DFT results

[r2SCAN meta-GGA] MgIr3Ga2 (001) [P4/mmm], outermost layer Ir, subsurface Ga: work function Φ = 4.8 eV
[HSE06 hybrid DFT] TiGe2O6 [C2/c], (100) surface, ending in half a plane of O over Ge, half a plane of O and O, from the bulk band edges: electron affinity χ = 4.1 eV
[r²SCAN+U] LuV2O6 (011) [P-1], outermost layer O, subsurface O, O and V: displacement of surface oxygen atoms away from the middle of the slab = 0.13 Å
[r²SCAN with HSE06 band edges] tetragonal BaTiO3, Zr(Ba) defect, in the growth limit that most favours this defect (remark: further charges may be stable; By its imaginary polar vibration the perfect crystal would distort at 0 K, and these numbers are for the undistorted form): charge-state +2 formation energy (EF at the VB maximum) = -5.04 eV, charge-state +1 formation energy (EF at the VB maximum) = -1.74 eV, charge-state 0 formation energy (EF at the VB maximum) = 1.57 eV
[r²SCAN with HSE06 band edges] ZnInGaO4 [Cmcm], N(O) defect, 8g (0.24, 0.51, 0.25): ZPL energy for hole capture by the -1 charge state = 1.37 eV, relaxation energy E_rel (hole capture, initial charge -1) = 0.57 eV, avg. phonon energy (h⁺ capture at q = -1) = 34 meV, S (Huang–Rhys, lower bound) for h⁺ capture at q = -1 = 16.7, ΔEb (classical, nonradiative hole capture, q = -1) = 0.29 eV, emission peak energy for radiative hole capture in charge state -1 = 0.81 eV
[r²SCAN with HSE06 band edges] scheelite-type RbIO4, Cl(O) defect: ZPL energy for hole capture by the 0 charge state = 2.55 eV, relaxation energy E_rel (hole capture, initial charge 0) = 1.66 eV, avg. phonon energy (h⁺ capture at q = 0) = 25 meV, S (Huang–Rhys, lower bound) for h⁺ capture at q = 0 = 66.5, ΔEb (classical, nonradiative hole capture, q = 0) = 0.12 eV, emission peak energy for radiative hole capture in charge state 0 = 0.89 eV
[HSE06 hybrid DFT] Cu2In2Te3S (110) [C2], outermost layer Te, subsurface In, from the bulk band edges: IP = 5.2 eV
[r²SCAN+rVV10] In4Se3S [P63mc], sulfur–selenium anti-site defect pair, charge: 0: energy cost of swapping two nearby atoms = -0.05 eV